Computed values

Calculations on a (10-1) slab of Mg4Ag2In5 (P2/m, No. 10) (terminated by In over Mg) with r2SCAN meta-GGA yield an outer atoms move out from slab middle (In) of -0.18 Å.
Calculations on a (100) slab of CaZnO2 (Pnma, No. 62) (terminated by O over CaZn, from the bulk band edges) with r2SCAN meta-GGA yield an ionization potential of 7.11 eV.